Calculated properties

[r2SCAN+U] La8Ti5Tc3O28 in R-3m: net magnetic moment = 0.00 μB per atom
[r2SCAN] Ba2SrFeN3 in R-3: largest atomic moment = 1.59 μB, magnetisation = 0.00 T, lead of parallel spins over the best other order = -36 meV per magnetic atom
[r2SCAN+rVV10] In2CrTe4 in P-3m1: shear modulus = 11 GPa, Young's modulus = 29 GPa
[r2SCAN] YMo3N6 in P6_3/mcm: net magnetic moment = 0.00 μB per atom
[r2SCAN+U] FeSc3O6 in C2: formation energy = -3.36 eV per atom
[r2SCAN+U+rVV10] CoWO4(CO2) in Pc: volume = 11.8 Å³ per atom
[r2SCAN] LaYAl2O6 in R32: net magnetic moment = 0.00 μB per atom
[PBEsol+DMFT at 600 K] CoNb8N9 in P-6m2, double counting: following, bands: pbesol, kelvin: 600: magnetic ions' share of the states at the poorer edge of the gap by DMFT, taken as 0 if there is no gap or a wide band sets it = 0.00 %